First-principles data

Within PBEsol, NaGdRuH6 (space group F-43m, No. 216) (remark: doubtful) is found to have an electron effective mass of 4.58 mₑ.
Within SevenNet-0+D3(BJ) (machine-learned potential), ordered Cd0.8Hg0.2S0.8Te0.2 (space group Cm, No. 8) (biaxially strained by -0.8% in the (001) plane) is found to have a volume per atom of 26.8 Å^3/atom.
Cs4Pb2Cl4IBr3 (space group Amm2) was studied in DD-RSH-CAM, where its calculated lowest direct bandgap equals 4.304 eV and its median optical excitation energy equals 9.273 eV.
BaSe2O (space group P-421m) was studied in r2SCAN, where its enthalpy of formation equals -1.18 eV per atom.